Calculated properties

When the bond-breaking step CH3CH2I* → CH3CHI* + hydrogen adatom on ruthenium (0001) with a preadsorbed CH3 density of 5.9 nm⁻² (1.02 nm² cell) is calculated with optB88-vdW//rev-vdW-DF2 (remark: the same calculation in rev-vdW-DF2 missed its lab check on clean surfaces' barriers; the barrier may be too high, as the path starts above the reactants' lowest state; any barrier to entering the layer is left out), the energy of the transition state relative to the gas-phase reactant is 0.01 eV.

When the first transition state in the aqueous oxidation of the Si-H bond of Si(SiH3)(OH)2-H (a cluster model of silicon) by H2SO5 (3 further explicit waters, etchant at 1 mol/L, its parts already together, multistep oxidation; at this point: Si-O forms and H transfer) is calculated with B3LYP-D4/C-PCM, the Si-H distance (bond to the leaving group) is 1.477 Å, the magnitude of the imaginary frequency is 346 cm-1, the Si-O distance (forming bond) is 2.077 Å and the angle between the forming bond and the bond to the leaving group is 76 degrees.

When the gas-phase abstraction Ir(acac)(CO)2 + O → Ir(CH3C(O)CHC(CH2)O)(CO)2 + OH (acac: acetylacetonate) is calculated with r²SCAN-D4//ωB97X-D3(BJ) (remark: the same calculation in ωB97M-V missed its lab check on activation energies), the transition-state enthalpy at 298 K (relative to the separated reactants, triplet path, step 1 of 2) is -23.4 kJ/mol.

We ran r²SCAN molecular dynamics on one impact of a neutral 50 eV Ar atom on α-quartz SiO2(0001) with 9.7 geminal silanols per nm² (incident along the normal, aimed at a point 0.1 Å from the highest Si atom, on a line that passes 1.36 Å from O at the top and 1.42 Å from O 0.2 Å below the top, slab at 0 K, depths below the host's highest atom, negative above it) (remark: the total energy wasn't well conserved; one trajectory, not a mean) and found that its kinetic energy of the slab (at 190.4 fs) is 16.96 eV and its kinetic energy of the slab (at 392.1 fs) is 10.31 eV.